{"formula": "O interstitial in amorphous In-Ga-Zn-O (In:Ga:Zn = 1:4:1)", "case": "site forming a peroxide O–O dimer in charge state 0, first O bound to In (2.19, 2.19 Å), second to Ga (1.87 Å) and In (2.27 Å), Fermi energy at the conduction band edge, with respect to ½O2", "xc": "DD-PBE0", "remark": "a learned potential made the glass; not checked against measurements, and a related check on crystals missed; one site in one model; includes a lasting rearrangement of the glass", "formation energy (charge -2) [eV]": -3.35}
{"formula": "EtOH adsorbed on bare Si0.5Ge0.5(100), with buckled dimers (p(2×2))", "case": "associative (non-dissociative) adsorption at 0.82 nm⁻²", "xc": "rev-vdW-DF2//r²SCAN+rVV10", "remark": "the same calculation in r2SCAN+rVV10 missed its lab check; one random arrangement of the alloy", "adsorption energy (negative if bound) [eV]": -1.06}
{"formula": "gas-phase dissociation Ru(C6H6)(chd)⁻ → Ru(C6H6)⁻ + chd", "case": "chd: 1,3-cyclohexadiene", "xc": "ωB97M-V//ωB97X-D3(BJ)", "remark": "not checked against measurements; more diffuse functions might bind the anion more; the ion is at best metastable", "dissociation energy at 0 K [eV]": 2.47}
{"formula": "Ir on Nb's site in amorphous NbN", "case": "mean over sites", "xc": "r²SCAN", "remark": "not checked against measurements; a learned potential made the glass; some hops differ from the host atom's; some hops don't start from their lowest state; sites were chosen for an easy hop of the host's atom", "binding energy to a neighbouring Nb vacancy (positive if they attract) [eV]": -0.26}
{"formula": "the reaction ZnCl* → Zn* + Cl* on Co(0001)", "xc": "r²SCAN+rVV10//rev-vdW-DF2", "remark": "this method puts whole depositions too far uphill", "reaction energy (each species adsorbed separately) [eV]": -0.31}
{"formula": "Ga2O3 with an amorphous structure", "case": "O atom (bonded to 4 Ga; 2.96 Å from the defect) at an O vacancy holding one H (charge +1; as H on metal; the missing O was bonded to 3 Ga; nearest metals Ga at 1.9 Å, Ga at 2.2 Å, Ga at 2.3 Å, Ga at 3.3 Å and Ga at 3.7 Å)", "xc": "LAK on r²SCAN geometries", "remark": "such values missed their lab check; a learned potential made the glass", "quadrupole coupling C_Q of ¹⁷O [MHz]": 2.41}
{"formula": "intermediate of the gas-phase ligand exchange RuCp2 + Al(CH3)3 → Ru(CH3)Cp + Al(CH3)2Cp", "case": "on the singlet surface, new bonds made with the old ones still present", "xc": "PBE0-D3(BJ)//ωB97X-D3(BJ)", "remark": "not checked against measurements", "enthalpy at 298 K relative to the separated reactants [kJ/mol]": 120.5}
{"formula": "[SiO(OH)3]⁻ + C2H5NO2 = [Si(C2H3NO2)(OH)3]⁻ + H2O (aqueous)", "case": "ligand, in any protonation state: acetohydroxamate", "xc": "ωB97M-V/SMD//B3LYP-D4 with 12 explicit outer waters", "remark": "not checked against measurements, and ωB97M-V/SMD's mean absolute error on binding constants is 1.8 log units", "log10 of the equilibrium constant at 25 °C": 0.1, "standard Gibbs energy of reaction at 25 °C [kJ/mol]": -0.4}
{"formula": "gas-phase reaction Si(tBu)(NMe2)3 → Si(NMe2)3 + tBu", "xc": "r²SCAN-D4//PBE0-D3(BJ)", "bond dissociation enthalpy at 298 K [kJ/mol]": 285.0}
{"formula": "wurtzite GaN with Hf on 18.8% of the cation sites and compensating vacancies on 6.25% of the cation sites", "case": "stress-free, one quasi-random Ga36Hf9N48 cell, single domain", "xc": "r²SCAN+rVV10", "clamped-ion elastic constant C33 [GPa]": 405}
{"formula": "OH⁻-mediated Si–O bond scission in the SiO2 model cluster Si(OSiH3)(OH)2-OSiH3 in water", "case": "3 extra explicit H2O, [etchant] = 1 M, associative pathway", "xc": "PBE0-D3(BJ)/SMD//B3LYP-D4", "remark": "this method missed its lab check", "Gibbs energy of the reactant complex relative to the separated reactants (25 °C) [kJ/mol]": -17.4, "Gibbs energy of the first transition state relative to the separated reactants (Si-O forms and H transfer, 25 °C) [kJ/mol]": 44.6, "Gibbs energy of the intermediate relative to the separated reactants (adduct, 25 °C) [kJ/mol]": 8.4, "Gibbs energy of the second transition state relative to the separated reactants (Si-O breaks, 25 °C) [kJ/mol]": 30.6, "Gibbs energy of the product complex relative to the separated reactants (25 °C) [kJ/mol]": -19.7}
{"formula": "SiH3Cl/NbSi2(10-12) (Si-terminated)", "xc": "RPBE//rev-vdW-DF2", "remark": "the same calculation in rev-vdW-DF2 missed its lab check; some starts fell apart, so it may be short-lived", "adsorption energy (negative if bound) [eV]": -0.22, "formation energy (against SiH4(g), HCl(g) and H2(g)) [eV]": -0.90}